Calculated properties

Q: What does DD-PBE0 on r2SCAN+rVV10 geometries give for rutile TiO2 with 1 Be for Ti and 2 Sb for Ti in 16 formula units (lowest arrangement found, stress-free, space group P1) (remark: not checked against measurements; the rutile cell is partly reconstructed; the rutile cell can't hold a distortion that may lower it)?
A: The theoretical band gap is 3.4 eV.

Task: estimate the HSE06 result for Pca2₁ ZrO2 with Ga on 3.12% and V on 3.12% of the cation sites (stress-free, one quasi-random Zr30GaVO64 cell) (remark: not checked against measurements).
Answer: theoretical band gap (counting any defect levels) 3.5 eV

Task: estimate the HSE06 on r2SCAN+rVV10 geometries result for Pca2₁ ZrO2 with Y on 6.25% and V on 6.25% of the cation sites (stress-free, one quasi-random Zr28Y2V2O64 cell, lowest unconstrained path found for polarization reversal in 32 formula units).
Answer: theoretical band gap (at the transition state) 3.6 eV

Q: What does r2SCAN+rVV10 give for perovskite-structured NaTaO3 ((110) film at -2% biaxial strain, space group Pnma) (remark: not checked against measurements)?
A: The theoretical band gap is 3.4 eV.

Q: What does HSE06 on r2SCAN+rVV10 geometries give for Be/Ti co-doped rocksalt AlN with 25% Be and 25% Ti on the cation sites (stress-free, one quasi-random Al24Be12Ti12N48 cell) (remark: this method missed its lab check)?
A: The theoretical band gap (counting any defect levels) is 2.0 eV.

Q: What does r2SCAN+rVV10 give for polar orthorhombic (Pca21) Hf0.5Zr0.5O2 with Tm on 12.5% of the cation sites and compensating vacancies on 3.12% of the O sites (stress-free, one quasi-random Hf14Zr14Tm4O62 cell) (remark: not checked against measurements; 4f levels left out)?
A: The theoretical band gap (counting any defect levels) is 4.2 eV.

Q: What does LDA give for O-deficient, C-doped tetragonal HfO2 (P42/nmc) with 3.12% C on anion sites and 3.12% compensating vacancies on O sites (stress-free, Hf32C2O60 cell) (remark: not checked against measurements; the tetragonal cell is distorted, and is tetragonal only on average)?
A: The theoretical band gap (counting any defect levels) is 2.5 eV.

Task: estimate the r2SCAN+rVV10 result for vacancy-compensated La-doped Pca2₁ Hf0.5Zr0.5O2, La on 12.5% of cation sites and vacancies on 3.12% of O sites ((111) film at 0% biaxial strain, one quasi-random Hf14Zr14La4O62 cell) (remark: not checked against measurements).
Answer: theoretical band gap (counting any defect levels) 4.2 eV